First-principles data

Nb (Im-3m), Si on Nb's site | r2SCAN + defect scattering theory | specific residual resistivity (dilute limit) 4.97 μΩ cm per at.%
LuSi (Cmcm), vacancy on the lutetium sublattice (VLu) | r2SCAN + defect scattering theory (remark: not checked against measurements) | orientationally averaged specific residual resistivity (dilute limit) 43.5 μΩ cm per at.% | Δρ0,a/c in the dilute limit 69.0 μΩ cm per at.% | b-axis residual resistivity per atomic percent in the dilute limit 50.3 μΩ cm per at.% | residual resistivity increase per at.% of defects along [001], dilute limit 11.2 μΩ cm per at.%